optB88-vdW gives PbGa4 (I4/m) (remark: doubtful: the pseudopotential, basis or grid may have caused an error) an elastic tensor component C11 of 49.51 GPa, an elastic tensor component C12 of 33.46 GPa, an elastic tensor component C13 of 34.38 GPa, an elastic tensor component C33 of 43.33 GPa and an elastic tensor component C44 of -28.19 GPa.
PBEsol gives InLa2Ca (P4/mmm) (remark: doubtful: the cell is unstable against strain in DFT) an elastic tensor component C11 of 22.84 GPa, an elastic tensor component C12 of 65.53 GPa, an elastic tensor component C13 of 26.47 GPa, an elastic tensor component C33 of 40.07 GPa and an elastic tensor component C44 of 25.80 GPa.
PBEsol gives Pb3HgS3Se (R3m) (remark: doubtful: the cell is unstable against strain in DFT) an elastic tensor component C11 of 57.64 GPa, an elastic tensor component C12 of 83.09 GPa, an elastic tensor component C13 of 50.08 GPa, an elastic tensor component C33 of 84.45 GPa and an elastic tensor component C44 of -18.08 GPa.
PET-OMat-S (machine-learned potential) predicts that CuAgRhTa (F-43m) (remark: doubtful: the cell is unstable against strain in DFT) has an elastic tensor component C11 of 146.4 GPa, an elastic tensor component C12 of 188.8 GPa and an elastic tensor component C44 of 57.57 GPa.
SevenNet-l3i5 (machine-learned potential) gives Sn2AuInCu2 (P-4m2) an elastic tensor component C11 of 76.38 GPa, an elastic tensor component C12 of 55.27 GPa, an elastic tensor component C13 of 57.40 GPa, an elastic tensor component C33 of 86.59 GPa and an elastic tensor component C44 of -25.66 GPa.
HSE06+D3(BJ) predicts that LaBr2I (R-3m) (remark: doubtful: the cell is unstable against strain in DFT) has an elastic tensor component C11 of 52.82 GPa, an elastic tensor component C12 of 64.55 GPa, an elastic tensor component C13 of 13.36 GPa, an elastic tensor component C33 of 27.87 GPa and an elastic tensor component C44 of 12.31 GPa.
EAM (force field) predicts that Ni4Mo (R-3m) has an elastic tensor component C11 of 211.0 GPa, an elastic tensor component C12 of 100.0 GPa, an elastic tensor component C13 of 72.38 GPa, an elastic tensor component C33 of 262.2 GPa and an elastic tensor component C44 of 26.24 GPa.
r2SCAN gives BiLaBa2O6 (R-3) (remark: doubtful: the cell is unstable against strain in DFT) an elastic tensor component C11 of 166.5 GPa, an elastic tensor component C12 of 114.5 GPa, an elastic tensor component C13 of 78.61 GPa, an elastic tensor component C33 of 161.2 GPa and an elastic tensor component C44 of 12.63 GPa.
PBEsol gives GeSb3 (R-3m) an elastic tensor component C11 of 82.31 GPa, an elastic tensor component C12 of 49.81 GPa, an elastic tensor component C13 of 25.88 GPa, an elastic tensor component C33 of 44.18 GPa, an elastic tensor component C44 of -10.21 GPa and a frequency of the highest optical mode at Γ in the computed cell of 148.9 cm⁻¹.
PET-MAD-S 1.6 (machine-learned potential) gives RhLi2Ga (P4/mmm) (remark: doubtful: the cell is unstable against strain in DFT) an elastic tensor component C11 of 116.9 GPa, an elastic tensor component C12 of 135.5 GPa, an elastic tensor component C13 of 43.23 GPa, an elastic tensor component C33 of 109.7 GPa and an elastic tensor component C44 of 42.28 GPa.
MACE-MPA-0 (machine-learned potential) predicts that Cu4CaSb2 (R-3m) (remark: doubtful: the cell is unstable against strain in DFT) has an elastic tensor component C11 of 113.9 GPa, an elastic tensor component C12 of 51.07 GPa, an elastic tensor component C13 of 39.09 GPa, an elastic tensor component C33 of 76.43 GPa and an elastic tensor component C44 of -21.75 GPa.
MACE-MPA-0 (machine-learned potential) predicts that BaBiO2I (I4mm) has an elastic tensor component C11 of 96.01 GPa, an elastic tensor component C12 of 35.55 GPa, an elastic tensor component C13 of 33.91 GPa, an elastic tensor component C33 of 73.65 GPa and an elastic tensor component C44 of -27.32 GPa.
SevenNet-l3i5 (machine-learned potential) gives ZrTi4 (I4/m) (remark: doubtful: it relaxed to a cell whose proportions differ from the given one's by over 8%) an elastic tensor component C11 of 117.9 GPa, an elastic tensor component C12 of 112.1 GPa, an elastic tensor component C13 of 109.4 GPa, an elastic tensor component C33 of 138.3 GPa and an elastic tensor component C44 of 22.84 GPa.
MACE-MPA-0 (machine-learned potential) predicts that Cu4PtAl5 (P4/mmm) has an elastic tensor component C11 of 109.4 GPa, an elastic tensor component C12 of 129.0 GPa, an elastic tensor component C13 of 117.0 GPa, an elastic tensor component C33 of 191.8 GPa and an elastic tensor component C44 of 73.36 GPa.
PET-OMAD-S (machine-learned potential) predicts that CaIn4Sb2 (R-3m) (remark: doubtful: the cell is unstable against strain in DFT) has an elastic tensor component C11 of 47.91 GPa, an elastic tensor component C12 of 40.18 GPa, an elastic tensor component C13 of 30.69 GPa, an elastic tensor component C33 of 57.69 GPa and an elastic tensor component C44 of -18.88 GPa.
PET-OMat-S (machine-learned potential) predicts that IrKS2 (R-3m) has an elastic tensor component C11 of 101.7 GPa, an elastic tensor component C12 of 33.33 GPa, an elastic tensor component C13 of 26.07 GPa, an elastic tensor component C33 of 116.1 GPa and an elastic tensor component C44 of -19.55 GPa.
PBEsol gives CuRhO2 (C2/m) an elastic tensor component C11 of 234.7 GPa, an elastic tensor component C12 of 113.0 GPa, an elastic tensor component C13 of 170.1 GPa, an elastic tensor component C33 of 421.1 GPa and an elastic tensor component C44 of 27.25 GPa.
PET-OMAD-S (machine-learned potential) predicts that WNi3 (Pm-3n) has an elastic tensor component C11 of 483.1 GPa, an elastic tensor component C12 of 141.0 GPa and an elastic tensor component C44 of -9.77 GPa.
N12 gives Na2HgS2 (I4/mmm) an elastic tensor component C11 of 44.45 GPa, an elastic tensor component C12 of 13.71 GPa, an elastic tensor component C13 of 7.84 GPa, an elastic tensor component C33 of 74.50 GPa and an elastic tensor component C44 of -1.55 GPa.
PBEsol predicts that CaKP (P-62m) (remark: doubtful: the cell is unstable against strain in DFT) has an elastic tensor component C11 of 23.72 GPa, an elastic tensor component C12 of 62.25 GPa, an elastic tensor component C13 of 18.55 GPa, an elastic tensor component C33 of 62.79 GPa and an elastic tensor component C44 of 11.68 GPa.
PET-OMat-S (machine-learned potential) predicts that CuNiRhSi (F-43m) has an elastic tensor component C11 of 191.9 GPa, an elastic tensor component C12 of 209.0 GPa and an elastic tensor component C44 of 65.61 GPa.
MACE-MPA-0 (machine-learned potential) predicts that BeMg3As2O (P4/mmm) has an elastic tensor component C11 of 65.94 GPa, an elastic tensor component C12 of 29.59 GPa, an elastic tensor component C13 of 28.86 GPa, an elastic tensor component C33 of 166.2 GPa and an elastic tensor component C44 of -10.90 GPa.
rVV10 predicts that LaCa2C2 (R-3m) (remark: doubtful: the cell is unstable against strain in DFT) has an elastic tensor component C11 of 7.08 GPa, an elastic tensor component C12 of 99.91 GPa, an elastic tensor component C13 of 18.88 GPa, an elastic tensor component C33 of 26.58 GPa and an elastic tensor component C44 of 2.97 GPa.
PBEsol predicts that scheelite NbLuO4 (remark: doubtful: the cell is unstable against strain in DFT) has an elastic tensor component C11 of 281.9 GPa, an elastic tensor component C12 of 130.9 GPa, an elastic tensor component C13 of 73.04 GPa, an elastic tensor component C33 of 229.6 GPa and an elastic tensor component C44 of 32.97 GPa.